Q: What does MS0 give for MgScPt (P31m)?
A: The density of states within about 0.4 eV of the Fermi energy is 0.698 states/eV per atom.